DFT results

We ran r²SCAN on RuCo2Cu4Au2 in Immm and found that its computed band gap is 0.00 eV.

We ran GGA-PBEsol on GaAlB2P4 in Cm and found that its mean electron effective mass is 0.37 m_e.

We ran r²SCAN on a Nb_Mo center in TiMoN2 in P63/mmc (1 in 8) and found that its lattice constant a is 2.871 Å, its lattice constant c is 11.11 Å, its mean distance from the doped site to its 6 nearest neighbours is 2.167 Å and its change in volume per atom is 0.633 %.

We ran r²SCAN on a Ga_Si center in Sc3CuZn3Si2 in P31m (1 in 6) and found that its substitution energy is 0.28 eV.

We ran GGA-PBEsol on the (100) surface plane of Ca6AuAg in I4/mmm (7.8 Å film) and found that its work function is 2.86 eV.

When a neutral C_i center in HfZr12Zn3 in P4/mmm (32-atom cell) is calculated with GGA-PBEsol, the density of states within about 0.4 eV of the Fermi level is 0.985 states/eV per atom.

When the (11-20) surface of AlSiCN in P3m1 (7.7 Å film) is calculated with HSEsol, the electron affinity is 2.90 eV.

When a neutral Rb vacancy in RbK2Ag3Sb2 in R-3m (32-atom cell) is calculated with r²SCAN, the computed widest gap near the Fermi level is 1.460 eV and the computed gap between filled and empty levels is 0.000 eV.

When a Ta_Ti center in Ti2ZnSn in I4/mmm (1 in 18) is calculated with GGA-PBEsol, the substitution energy is 0.71 eV.

We ran LDA on Al substituting for Se (3-fold site) in Bi2Se3O10 in C2/c (1 in 6) and found that its computed widest gap near the Fermi level is 2.957 eV and its computed gap between filled and empty levels is 0.214 eV.

When a (001)-oriented film of Ca4Sn2N (about 7 Å thick (on the ordered crystal's own axes), with Mg for the outermost Ca) is calculated with r²SCAN, the work function is 4.02 eV.

We ran HSE on NbMo2Ir in Ama2 and found that its density of states within about 0.4 eV of the Fermi level is 0.771 states/eV per atom.